First-principles data

When Li4ZrS4 (I-42m) is calculated with DFT-PBEsol, the elastic constant C13 is 18.32 GPa, the elastic constant C33 is 29.40 GPa, the elastic constant C44 is 10.49 GPa, the Poisson's ratio (Hill average) is 0.288, the longitudinal speed of sound in a polycrystal is 4.550 km/s and the transverse speed of sound in a polycrystal is 2.483 km/s.
We ran vdW-DF2 on STa (P63/mmc) and found that its elastic constant C13 is 126.0 GPa, its elastic constant C33 is 230.8 GPa, its elastic constant C44 is 122.9 GPa, its Poisson's ratio (Hill average) is 0.303, its longitudinal speed of sound in a polycrystal is 4.867 km/s and its transverse speed of sound in a polycrystal is 2.587 km/s.
When Cr7Ir (P4/mmm) is calculated with DFT-PBEsol (remark: doubtful), the elastic constant C13 is 159.2 GPa, the elastic constant C33 is 380.5 GPa, the elastic constant C44 is 115.4 GPa, the largest spin moment on one atom is 0.709 μB, the Poisson's ratio (Hill average) is 0.284 and the longitudinal speed of sound in a polycrystal is 6.413 km/s.
We ran DFT-PBEsol on PtY2Zn (P4/mmm) (keeping the Y2NiZn lattice) and found that its elastic constant C13 is 81.99 GPa, its elastic constant C33 is 138.8 GPa, its elastic constant C44 is 52.09 GPa, its Poisson's ratio (Hill average) is 0.316, its longitudinal speed of sound in a polycrystal is 4.306 km/s and its transverse speed of sound in a polycrystal is 2.234 km/s.